Formula  Symmetry  System  Theory  Result
Ti$_{5}$LiN$_{6}$  C2/m, no. 12  -  DFT-PBEsol  magnetization M 0.00 Bohr magnetons per atom
IrO$_{3}$  R$\bar{3}$c, no. 167  (10$\bar{1}$1)-oriented surface  DFT (r2SCAN)  electron work function 6.79 eV